Computed values

PET-OMAD-S (machine-learned potential) predicts that W5MoN6 [Pmm2] has a lowest optical phonon at the zone centre (negative if imaginary) of 71.90 cm⁻¹.
RPBE+D3 gives a sheet of Bi2Te2S a lowest optical phonon at the zone centre (negative if imaginary) of 32.78 cm⁻¹.
EAM (force field) predicts that L12 Fe₃Pt [Pm-3m] (ε_biax = +2% in the (001) plane) has a lowest optical phonon at the zone centre (negative if imaginary) of 134.2 cm⁻¹.
MACE-MPA-0 (machine-learned potential) gives ScVIr₆B [F-43m] a lowest optical phonon at the zone centre (negative if imaginary) of 71.49 cm⁻¹.
DFT-PBEsol gives double perovskite Cs2CuBiCl6 [Fm-3m] a lowest optical phonon at the zone centre (negative if imaginary) of 44.32 cm⁻¹.
DFT-PBEsol predicts that Zn₄TeSe₃ [P-43m] has a lowest optical phonon at the zone centre (negative if imaginary) of 65.20 cm⁻¹ and a birefringence (extraordinary less ordinary index) of 0.000.
DFT-PBEsol gives L12 NbRu₃ [Pm-3m] (ε_biax = -0.8% in the (001) plane) a lowest optical phonon at the zone centre (negative if imaginary) of 145.3 cm⁻¹.
SevenNet-0 (machine-learned potential) gives ThTe2 [Pnma] a lowest optical phonon at the zone centre (negative if imaginary) of 36.60 cm⁻¹.